DFT results

K<sub>2</sub>TlVS<sub>4</sub> (#121) was studied in r2SCAN meta-GGA, where its calculated band gap equals 1.87 eV.